First-principles data

Task: estimate the r²SCAN result for Tl2SrSnO6 [R3].
Answer: electron eff. mass (ab plane) 0.24 m_0 and electron effective mass along the c axis 0.25 m_0